DFT results

According to vdW-DF, Hg2ZnSeTe2 (P3m1, no. 156) has a V/N of 34 Å³ per atom.